1. RhTi2Si2 in C2/m: DFT (r2SCAN) ħω_p (intraband, unscreened) 2.71 eV, minimum unscreened plasma energy over polarizations 2.42 eV, lowest plasmon energy ħω_pl 18.96 eV, solar absorptance at zero transmittance 45 %, visible light transmittance of a 10 nm film 22 %, spectral width of the hyperbolic regime 0.00 eV
2. Au2Sr2Sb in Immm: r2SCAN+rVV10 ħω_p (intraband, unscreened) 4.45 eV, minimum unscreened plasma energy over polarizations 3.03 eV, lowest plasmon energy ħω_pl 9.40 eV, solar absorptance at zero transmittance 50 %, visible light transmittance of a 10 nm film 25 %, spectral width of the hyperbolic regime 0.00 eV
3. VPd3 in P63/mmc: DFT (r2SCAN) ħω_p (intraband, unscreened) 3.98 eV, minimum unscreened plasma energy over polarizations 3.33 eV, lowest plasmon energy ħω_pl 8.84 eV, localized surface plasmon resonance quality factor −ε_1/ε_2 at 633 nm 0.05, solar absorptance at zero transmittance 35 %, visible light transmittance of a 10 nm film 14 %
4. GaZr4PN2 in P-6m2: DFT (r2SCAN) ħω_p (intraband, unscreened) 3.02 eV, minimum unscreened plasma energy over polarizations 2.55 eV, lowest plasmon energy ħω_pl 15.78 eV, solar absorptance at zero transmittance 43 %, visible light transmittance of a 10 nm film 22 %, spectral width of the hyperbolic regime 0.00 eV
5. Mg2Tm Laves phase: DFT (r2SCAN) ħω_p (intraband, unscreened) 3.64 eV, minimum unscreened plasma energy over polarizations 3.50 eV, lowest plasmon energy ħω_pl 11.67 eV, localized surface plasmon resonance quality factor −ε_1/ε_2 at 633 nm 0.48, solar absorptance at zero transmittance 31 %, visible light transmittance of a 10 nm film 36 %
6. Ba3Co4Si16 in I4/mmm: DFT (r2SCAN) ħω_p (intraband, unscreened) 3.07 eV, minimum unscreened plasma energy over polarizations 2.94 eV, lowest plasmon energy ħω_pl 15.39 eV, solar absorptance at zero transmittance 42 %, visible light transmittance of a 10 nm film 23 %, spectral width of the hyperbolic regime 0.00 eV
7. IrCaSb in Pnma: DFT (r2SCAN) ħω_p (intraband, unscreened) 3.76 eV, minimum unscreened plasma energy over polarizations 3.04 eV, lowest plasmon energy ħω_pl 16.25 eV, localized surface plasmon resonance quality factor −ε_1/ε_2 at 633 nm 0.13, solar absorptance at zero transmittance 46 %, visible light transmittance of a 10 nm film 44 %
8. ZnNi2Ge in P4/mmm: DFT (r2SCAN) ħω_p (intraband, unscreened) 6.63 eV, minimum unscreened plasma energy over polarizations 6.27 eV, lowest plasmon energy ħω_pl 18.53 eV, localized surface plasmon resonance quality factor −ε_1/ε_2 at 633 nm 0.35, solar absorptance at zero transmittance 40 %, visible light transmittance of a 10 nm film 40 %
9. Pd3Au5 in Cmmm: DFT (r2SCAN) ħω_p (intraband, unscreened) 6.53 eV, minimum unscreened plasma energy over polarizations 6.42 eV, lowest plasmon energy ħω_pl 23.43 eV, localized surface plasmon resonance quality factor −ε_1/ε_2 at 633 nm 0.40, solar absorptance at zero transmittance 35 %, visible light transmittance of a 10 nm film 30 %
10. HfNi5P2 in Immm: DFT (r2SCAN) ħω_p (intraband, unscreened) 3.34 eV, minimum unscreened plasma energy over polarizations 3.11 eV, lowest plasmon energy ħω_pl 19.56 eV, localized surface plasmon resonance quality factor −ε_1/ε_2 at 633 nm 0.09, solar absorptance at zero transmittance 45 %, visible light transmittance of a 10 nm film 31 %
11. Al2PtRh in P4/mmm: DFT (r2SCAN) ħω_p (intraband, unscreened) 6.51 eV, minimum unscreened plasma energy over polarizations 4.47 eV, lowest plasmon energy ħω_pl 19.92 eV, localized surface plasmon resonance quality factor −ε_1/ε_2 at 633 nm 0.52, solar absorptance at zero transmittance 37 %, visible light transmittance of a 10 nm film 44 %
12. Y2RhPt3In2 in P3m1: DFT (r2SCAN) ħω_p (intraband, unscreened) 4.07 eV, minimum unscreened plasma energy over polarizations 3.53 eV, lowest plasmon energy ħω_pl 12.37 eV, localized surface plasmon resonance quality factor −ε_1/ε_2 at 633 nm 0.25, solar absorptance at zero transmittance 39 %, visible light transmittance of a 10 nm film 30 %
13. Zn15Rh2Sr2 in R-3m: DFT (r2SCAN) ħω_p (intraband, unscreened) 3.81 eV, minimum unscreened plasma energy over polarizations 3.44 eV, lowest plasmon energy ħω_pl 12.20 eV, localized surface plasmon resonance quality factor −ε_1/ε_2 at 633 nm 0.59, solar absorptance at zero transmittance 29 %, visible light transmittance of a 10 nm film 23 %
14. AlScGe in Pnma: DFT (r2SCAN) ħω_p (intraband, unscreened) 3.01 eV, minimum unscreened plasma energy over polarizations 2.39 eV, lowest plasmon energy ħω_pl 16.02 eV, solar absorptance at zero transmittance 43 %, visible light transmittance of a 10 nm film 24 %, spectral width of the hyperbolic regime 0.00 eV
15. SnPt5Mg2 in Pbam: DFT (r2SCAN) ħω_p (intraband, unscreened) 2.75 eV, minimum unscreened plasma energy over polarizations 2.69 eV, localized surface plasmon resonance quality factor −ε_1/ε_2 at 633 nm 0.39, solar absorptance at zero transmittance 35 %, visible light transmittance of a 10 nm film 16 %, spectral width of the hyperbolic regime 0.00 eV
16. In2Pt9Ti in P4/mmm: DFT (r2SCAN) ħω_p (intraband, unscreened) 3.48 eV, minimum unscreened plasma energy over polarizations 3.11 eV, lowest plasmon energy ħω_pl 23.81 eV, solar absorptance at zero transmittance 38 %, visible light transmittance of a 10 nm film 10 %, spectral width of the hyperbolic regime 0.00 eV
17. InCoSc in Cmcm: DFT (r2SCAN) ħω_p (intraband, unscreened) 3.68 eV, minimum unscreened plasma energy over polarizations 3.41 eV, lowest plasmon energy ħω_pl 13.10 eV, solar absorptance at zero transmittance 49 %, visible light transmittance of a 10 nm film 27 %, spectral width of the hyperbolic regime 0.00 eV
18. ZrNbP in Pnma: DFT (r2SCAN) ħω_p (intraband, unscreened) 3.28 eV, minimum unscreened plasma energy over polarizations 3.00 eV, lowest plasmon energy ħω_pl 19.69 eV, solar absorptance at zero transmittance 44 %, visible light transmittance of a 10 nm film 20 %, spectral width of the hyperbolic regime 0.00 eV
19. Rh8Ta in I4/mmm: DFT (r2SCAN) ħω_p (intraband, unscreened) 5.13 eV, minimum unscreened plasma energy over polarizations 4.92 eV, lowest plasmon energy ħω_pl 9.87 eV, localized surface plasmon resonance quality factor −ε_1/ε_2 at 633 nm 0.71, solar absorptance at zero transmittance 25 %, visible light transmittance of a 10 nm film 15 %
20. Nb2Ni3Ir3 in Pmmm: DFT (r2SCAN) ħω_p (intraband, unscreened) 3.58 eV, minimum unscreened plasma energy over polarizations 3.41 eV, lowest plasmon energy ħω_pl 14.47 eV, solar absorptance at zero transmittance 37 %, visible light transmittance of a 10 nm film 9 %, spectral width of the hyperbolic regime 0.00 eV
21. Sn4Pt5Pd4 in I4/m: DFT (r2SCAN) ħω_p (intraband, unscreened) 3.77 eV, minimum unscreened plasma energy over polarizations 3.65 eV, localized surface plasmon resonance quality factor −ε_1/ε_2 at 633 nm 0.21, solar absorptance at zero transmittance 41 %, visible light transmittance of a 10 nm film 26 %, spectral width of the hyperbolic regime 0.00 eV
22. ScBiS2 in P3m1: r2SCAN+rVV10 ħω_p (intraband, unscreened) 4.28 eV, minimum unscreened plasma energy over polarizations 0.35 eV, lowest plasmon energy ħω_pl 7.46 eV, onset of interband transitions 1.21 eV, solar absorptance at zero transmittance 56 %, visible light transmittance of a 10 nm film 44 %
23. Bi4AgLa2 in P-4m2: r2SCAN+rVV10 ħω_p (intraband, unscreened) 4.60 eV, minimum unscreened plasma energy over polarizations 2.27 eV, lowest plasmon energy ħω_pl 12.59 eV, solar absorptance at zero transmittance 44 %, visible light transmittance of a 10 nm film 34 %, spectral width of the hyperbolic regime 0.00 eV
24. Ga3Pd2Sc2 in C2/m: DFT (r2SCAN) ħω_p (intraband, unscreened) 4.11 eV, minimum unscreened plasma energy over polarizations 3.02 eV, lowest plasmon energy ħω_pl 13.57 eV, localized surface plasmon resonance quality factor −ε_1/ε_2 at 633 nm 0.35, solar absorptance at zero transmittance 39 %, visible light transmittance of a 10 nm film 32 %